Within LDA (VWN), elpasolite Cs₂KCoF₆ is found to have a D(E) averaged from about 0.2 eV below to about 0.2 eV above EF of 0.828 states/eV per atom, a spin polarisation in the vicinity of the Fermi level of -100 % and a largest atomic spin magnetic moment of 3.067 μ_B. Within r2SCAN+rVV10, SnAs4Se7 in P-3m1 is found to have a ΔEf of -0.14 eV atom⁻¹. Within rSCAN, CaMnF6 in R-3 is found to have a net spin moment of 0.38 μB/atom. HgZn₃S₃Te in P3m1 was studied in PET-MAD-S 1.6+D3(BJ) (machine-learned potential), where its elastic stiffness c44 equals 19.48 GPa, its VRH Poisson's ratio equals 0.337, its polycrystalline longitudinal elastic wave velocity vl equals 4.090 km/s, its shear sound speed (polycrystalline) equals 2.026 km/s and its Debye temperature (elastic) equals 238.3 K. CaSiF₆ in R3̄ (+2% strain applied along the [0001] axis) was studied in LDA, where its calculated energy gap equals 7.22 eV. Within r²SCAN, BaSrCdP₂ in Cmc2₁ is found to have a harmonic mean of the directional hole effective masses of 0.379 m_e. Within CHGNet 0.3.0 (machine-learned potential), RbCrS2O8 in P-3 (remark: without LO-TO splitting) is found to have an ω_max(Γ) of 1126 1/cm. FeRhPd₂ in P4/mmm (lattice fixed to that of FeRhNi₂) was studied in GGA-PBEsol, where its net spin moment equals 0.97 μB/atom. Within GGA-PBE, V₂B₂C in Cmcm is found to have a ΔEf of -0.29 eV atom⁻¹. Co2Ga2Ge in P-3m1 (-1% biaxial strain in the (0001) plane) was studied in r²SCAN, where its a-axis length equals 3.912 Å, its c equals 4.941 Å, its density equals 8.365 g/cm^3, its average nearest-neighbor distance equals 2.394 Å, its shortest Ge nearest-neighbour distance equals 2.360 Å and its longest Ge bond length in the first coordination shell equals 2.360 Å. In3Sb2As in I4/mmm (-0.8% uniaxial strain along [110]) was studied in MS-PBEl, where its D(E) averaged from about 0.2 eV below to about 0.2 eV above EF equals 0.553 states/eV per atom. Within MACE-MPA-0 (machine-learned potential), hexagonal CdSe (+4.5% shear, axes [0001] and [112̄0]) is found to have a strain energy per atom of 2.154 meV/atom and a shear stress τ of 0.507 GPa. Co6BSnPb in P4/nmm was studied in AM05, where its net spin moment equals 0.16 μB/atom. La₂Rh₃Zn in R3̄m was studied in PET-MAD-S 1.6 (machine-learned potential), where its ΔEf equals -0.75 eV atom⁻¹. Within LDA, rhombohedral KNbO₃ in R3m (-4.5% (112̄0) biaxial strain, out-of-plane dimension fixed) is found to have a strain energy per atom of 80.38 meV/atom and an average in-plane normal stress (+ tensile, − compressive) of -25.05 GPa. Within HSE, In4PAsSb2 in Aem2 (at 1 GPa) is found to have a calculated smallest valence-to-conduction band gap at the same k-point of 0.439 eV. In experiments on unstrained Fe3Al (DO3, Fm-3m), the ordered moment is 2.18 μB (for Fe, 300 K, Fe_II site, spin moment, corrected to perfect atomic order). Fe3Al in Fm-3m (+2% biaxial strain in the (111) plane) was studied in HSE, where its D(E) averaged from about 0.2 eV below to about 0.2 eV above EF equals 0.424 states/eV per atom, its spin polarisation in the vicinity of the Fermi level equals -42.57 % and its largest atomic spin magnetic moment equals 2.859 μ_B. Within r²SCAN, Hf₃Fe₄Sn in R3̄m (remark: doubtful) is found to have a conduction-band effective mass of 0.47 m_e. Within LDA, Zr₂GeBiTe₂ in P4̄m2 is found to have a D(E) averaged from about 0.2 eV below to about 0.2 eV above EF of 0.379 states/eV per atom. Within r²SCAN, BaRuPF in P4/nmm (+2% uniaxial strain along [100], other dimensions held) is found to have an average nearest-neighbor distance of 2.476 Å, a shortest F nearest-neighbour distance of 2.620 Å and a longest F bond length in the first coordination shell of 2.916 Å. SrB₂PbO₆ in R3̄ (+3% (0001) biaxial strain, out-of-plane dimension fixed) was studied in r2SCANh, where its calculated energy gap equals 3.11 eV. Within HSEsol, Y₃Co₄As₄ in Immm is found to have a D(E) averaged from about 0.4 eV below to about 0.4 eV above EF of 0.305 states/eV per atom. Within rSCAN, Sr4PbSeI2 in P2/m (remark: doubtful: it includes the strain energy of another functional's geometry) is found to have a ΔEf of -1.59 eV atom⁻¹. Within HSE, CaPt₂AlGa in P4/nmm is found to have a D(E) averaged from about 0.2 eV below to about 0.2 eV above EF of 0.321 states/eV per atom. Within MACE-MPA-0 (machine-learned potential), Pb₃CdS₂Se₂ in R3̄m (remark: without LO-TO splitting) is found to have an ω_max(Γ) of 239 1/cm. Within EAM (force field), AgCu in P4/mmm is found to have a minimum optical phonon frequency ω_min at the Γ point (imaginary modes negative) of 144.3 1/cm. MoPt₃ in Pm3̄m (+0.75% isotropic strain within the (001) plane) was studied in MEAM (force field), where its strain energy per atom equals 1.003 meV/atom and its average in-plane normal stress (+ tensile, − compressive) equals 1.408 GPa. Experiment gives unstrained Nb2O5 (orthorhombic, Pbam) a band gap of 3.5 eV. R-Nb₂O₅ (+2% isotropic strain within the (010) plane) was studied in HSE, where its calculated smallest valence-to-conduction band gap at the same k-point equals 4.451 eV, its harmonic mean of the directional hole effective masses equals 1.924 m_e, its strain energy per atom equals 8.289 meV/atom and its average in-plane normal stress (+ tensile, − compressive) equals 4.750 GPa. Mn₂AlB₂ MAB phase (+1.2% isotropic strain within the (100) plane) was studied in HISS, where its net spin moment equals 0.39 μB/atom. Within SevenNet-l3i5 (machine-learned potential), TaNbCN in C2 is found to have a volume per atom of 11.2 Å3/atom. Within r2SCAN+D3(BJ), C₄H₈N₁₀O₈ in P1̄ (+3% isotropic strain within the (001) plane) is found to have a strain energy per atom of 1.688 meV/atom and an average in-plane normal stress (+ tensile, − compressive) of 0.922 GPa. HfGeN₂O in Cc (-1% isotropic strain within the (001) plane) was studied in r²SCAN, where its conduction-band effective mass equals 0.60 m_e.